{"formula": "Sn₂Pt₉Ni", "sg": "#123", "xc": "r2SCAN + SOC", "Ni orbital magnetic moment (spin quantization axis along c) [Bohr magnetons]": 0.030}
{"formula": "ZrGeTe", "sg": "#129", "case": "hole-type charge carriers", "xc": "HSE06 + SOC", "S at carrier concentration 1e+18 cm⁻³ and T = 300 K [uV/K]": 1, "S at carrier concentration 1e+19 cm⁻³ and T = 300 K [uV/K]": 1, "S at carrier concentration 1e+20 cm⁻³ and T = 300 K [uV/K]": 1}
{"formula": "IrRh₂K₃Se₆", "sg": "#12", "case": "Ir-193 Mossbauer data", "xc": "r²SCAN", "quadrupole splitting ΔE_Q of Ir [mm/s]": 1.16, "iridium electric field gradient (V_zz) [×10²¹ V/m²]": 7.55, "η of the EFG at Ir": 0.00}
{"formula": "Al₂Au₂AgLa", "sg": "#164", "xc": "r²SCAN", "silver electric field gradient (V_zz) [×10²¹ V/m²]": 1.41}
{"formula": "orthorhombic Sr₂Si", "xc": "r2SCAN + SOC", "remark": "The undoped crystal's own electrons and holes change the coefficient by 10 μV/K or more up to 10¹⁸ per cm³ at 600 K and up to 10¹⁹ at 900 K, and the second set's often at heavier doping and lower temperature too. Those values, of which some even have their sign reversed, hang on the gap, and on giving electrons and holes the same relaxation time. r2SCAN usually makes a gap too narrow", "thermopower S (undoped, a direction, 300 K) [uV/K]": -157, "intrinsic S_bb(300 K) [uV/K]": -383}
{"formula": "Ni₃Nd₄O₈", "sg": "#139", "xc": "r2SCAN+U shifted to the HSE06 gap", "static index of refraction (electronic only)": 2.44, "ion-clamped dielectric constant": 6.02, "index of refraction at 589 nm": 1.79, "static electronic birefringence": 0.451, "birefringence value (Δn) at λ = 589 nm": 2.617, "absorption threshold for vertical transitions at α = 1 μm⁻¹ [eV]": 1.84}
{"formula": "CaCoO(AsO4)", "sg": "P212121", "xc": "r2SCAN+U", "E_hull [meV/atom]": 47, "density ρ [g/cm3]": 4.30}
{"formula": "Au₂Na₂SeS", "sg": "#38", "case": "Au-197 Mossbauer data", "xc": "r²SCAN", "quadrupole splitting ΔE_Q of Au [mm/s]": -5.68, "gold electric field gradient (V_zz) [×10²¹ V/m²]": -53.1, "η of the EFG at Au": 0.23}
{"formula": "Sn₂Ba₂Ge", "sg": "#12", "xc": "r²SCAN", "A_U": 5.8}
{"formula": "Ca2IrSn8", "sg": "P4/mmm", "xc": "r²SCAN", "iridium electric field gradient (V_zz) [×10²¹ V/m²]": 5.13, "η of the EFG at Ir": 0.00}
{"formula": "Ca2N2I", "sg": "C2/c", "xc": "r2SCAN shifted to the HSE06 gap", "direct optical absorption coefficient α at λ = 589 nm [per μm]": 29}
{"formula": "monoclinic Ga₂O₃", "case": "O interstitial (Oᵢ)", "xc": "r2SCAN with HSE06 band edges", "unpaired-spin count for q = +2": 0.00}
{"formula": "AgIn2AsS2", "sg": "I-4m2", "xc": "GW (G0W0@HSE06)", "calculated bandgap [eV]": 1.15}
{"formula": "SbPO₄", "sg": "#11", "case": "substitutional N impurity at the O site (N_O), Wyckoff site 2e at 0.83, 0.25, 0.33, growth conditions giving the lowest defect formation energy", "xc": "r2SCAN+rVV10 with HSE06 band edges", "defect formation enthalpy with the Fermi energy at midgap [eV]": 1.44}
{"formula": "NbLi₇O₆", "sg": "#146", "xc": "r²SCAN", "rms displacement of Li along c at 298 K [Å]": 0.110, "root mean square atomic displacement (Li, ⊥ c, 298 K) [Å]": 0.105, "rms displacement of Nb along c at 298 K [Å]": 0.059, "root mean square atomic displacement (Nb, ⊥ c, 298 K) [Å]": 0.064, "rms displacement of O along c at 298 K [Å]": 0.081, "root mean square atomic displacement (O, ⊥ c, 298 K) [Å]": 0.079}
{"formula": "fergusonite NbLaO₄", "case": "substitutional F impurity at the O site (F_O), 8f position, fractional coordinates 0.15, 0.29, 0.66, synthesis conditions most favouring the defect", "xc": "r2SCAN with HSE06 band edges", "defect formation enthalpy with the Fermi energy at midgap [eV]": -0.52}